formula	system	method	remark	result
bare Co(0001)	inhibitor layer of 3-hexyne (bound by hexyne → C6H9* + ½ H2), 1.47 nm² cell, 0.7 molecules per nm²	r²SCAN+rVV10	-	average carbon–cobalt distance for the bonds that attach the adsorbate to the surface 2.05 Å; mean Q<sub>Bader</sub> of a molecule's largest adsorbed fragment -0.75 e; dipole moment change per cell with respect to the uninhibited surface (positive end outward = positive) 0.55 e Å
wurtzite-type CoO(0001) surface with a bridging OH coverage of 5.7 nm⁻² (model of the native oxide of Co)	full inhibitor layer of 3-hexyne (bound by hexyne + H* → C6H11*), supercell area 1.40 nm², surface density 2.8 molecules per nm²	r²SCAN+rVV10	this layer may not form	average carbon–cobalt distance for the bonds that attach the adsorbate to the surface 2.15 Å; average carbon–oxygen distance for the bonds that attach the adsorbate to the surface 1.31 Å; mean Q<sub>Bader</sub> of a molecule's largest adsorbed fragment 0.61 e; dipole moment change per cell with respect to the uninhibited surface (positive end outward = positive) 0.16 e Å